First-principles data

With r2SCAN on HSE06 geometries, we obtain for P on Si's site next to Ti on Hf's site in HfSiO4 (space group I41/amd) (charge 0, spin 1/2, about C2v symmetry, nucleus: Si with 4 O at 1.63 Å, 3.5 Å from the atom with the most spin, mean of 2 alike) (remark: the isotropic part lacks core polarization) an isotropic hyperfine interaction with the ²⁹Si nucleus of -6.07 MHz and an axial spin-dipolar term b of the ²⁹Si A-tensor (A∥ = a_iso + 2b) of -0.62 MHz.
Calculations on B on Si's site next to interstitial Na in alpha-quartz SiO2 (space group P3221) (charge -1, spin 1/2, about C1 symmetry, nucleus: Si with 4 O at 1.66 to 1.75 Å, with the most spin) with PBEsol on HSE06 geometries (remark: this charge is never the stable one; the isotropic part lacks core polarization) yield an isotropic hyperfine interaction with the ²⁹Si nucleus of -891 MHz and an axial spin-dipolar term b of the ²⁹Si A-tensor (A∥ = a_iso + 2b) of -31.6 MHz.
Calculations on a complex of an arsenic substitutional and a selenium substitutional in c-silicon (charge 0, spin 1/2, about C3v symmetry, nucleus: Si with 4 Si at 2.36 Å, 3.68 Å from the atom with the most spin, mean of 6 alike) with PBEsol on HSE06 geometries (remark: probably depends on the cell's size; the isotropic part lacks core polarization) yield an isotropic hyperfine interaction with the ²⁹Si nucleus of -12.1 MHz and an axial spin-dipolar term b of the ²⁹Si A-tensor (A∥ = a_iso + 2b) of -0.56 MHz.
With r2SCAN on HSE06 geometries, we obtain for the platinum interstitial in 4H-silicon carbide (4H polytype, charge +1, spin 1/2, about C1 symmetry, nucleus: Si with 4 C at 1.85 to 1.93 Å and 1 Pt at 2.53 Å, 1.87 Å from the atom with the most spin) (remark: the isotropic part lacks core polarization) an isotropic hyperfine interaction with the ²⁹Si nucleus of 13.9 MHz and an axial spin-dipolar term b of the ²⁹Si A-tensor (A∥ = a_iso + 2b) of 0.89 MHz.
Calculations on C on N's site next to N on O's site in Si2N2O (space group Cmc21) (charge +1, spin 1/2, about C1 symmetry, nucleus: Si with 1 O at 1.61 Å, 2 N at 1.72 to 1.73 Å and 1 C at 1.89 Å, 2.93 Å from the atom with the most spin) with DD-PBE0 on HSE06 geometries (remark: the isotropic part lacks core polarization) yield an isotropic hyperfine interaction with the ²⁹Si nucleus of -38.7 MHz and an axial spin-dipolar term b of the ²⁹Si A-tensor (A∥ = a_iso + 2b) of -5.94 MHz.
With r2SCAN on HSE06 geometries, we obtain for Cd on Ga's site next to Si on Ga's site in wurtzite GaN (space group P63mc) (charge +1, spin 1/2, about C1 symmetry, nucleus: Si with 4 N at 1.74 to 1.80 Å, part of the defect, 3.92 Å from the atom with the most spin) (remark: the isotropic part lacks core polarization) an isotropic hyperfine interaction with the ²⁹Si nucleus of 1.45 MHz and an axial spin-dipolar term b of the ²⁹Si A-tensor (A∥ = a_iso + 2b) of -0.13 MHz.
Calculations on silicon-site mercury in β-silicon nitride (space group P6₃/m, No. 176) (charge -1, spin 1/2, about Cs symmetry, nucleus: Si with 4 N at 1.66 to 1.75 Å, 4.17 Å from the atom with the most spin, mean of 2 alike) with r2SCAN on HSE06 geometries (remark: the isotropic part lacks core polarization) yield an isotropic hyperfine interaction with the ²⁹Si nucleus of 3.09 MHz and an axial spin-dipolar term b of the ²⁹Si A-tensor (A∥ = a_iso + 2b) of -0.64 MHz.
With DD-PBE0 on HSE06 geometries, we obtain for silicon-site cobalt in zinc-blende SiGe (an ordered alloy, charge 0, spin 1/2, about C3v symmetry, nucleus: Si with 4 Ge at 2.39 to 2.40 Å, 3.92 Å from the atom with the most spin, mean of 3 alike) (remark: may be spin-contaminated; the isotropic part lacks core polarization) an isotropic hyperfine interaction with the ²⁹Si nucleus of -7.19 MHz and an axial spin-dipolar term b of the ²⁹Si A-tensor (A∥ = a_iso + 2b) of 0.31 MHz.
With PBEsol on HSE06 geometries, we obtain for F on O's site in ZrSiO4 (space group I41/amd) (charge 0, spin 1/2, about Cs symmetry, nucleus: Si with 4 O at 1.63 to 1.64 Å, 3.65 Å from the atom with the most spin) (remark: this charge is never the stable one; the isotropic part lacks core polarization) an isotropic hyperfine interaction with the ²⁹Si nucleus of -15.9 MHz and an axial spin-dipolar term b of the ²⁹Si A-tensor (A∥ = a_iso + 2b) of -0.41 MHz.
With PBEsol on HSE06 geometries, we obtain for a complex of oxygen-site carbon and hafnium-site silicon in ferroelectric orthorhombic hafnia (charge -1, spin 1/2, on the O site with 4 Hf at a mean 2.18 Å, about C1 symmetry, nucleus: Si with 3 O at 1.68 to 1.74 Å and 1 C at 1.86 Å, part of the defect, 1.86 Å from the atom with the most spin) (remark: this charge is never the stable one; the electron may be partly the host's own; the isotropic part lacks core polarization) an isotropic hyperfine interaction with the ²⁹Si nucleus of 40.7 MHz and an axial spin-dipolar term b of the ²⁹Si A-tensor (A∥ = a_iso + 2b) of -1.00 MHz.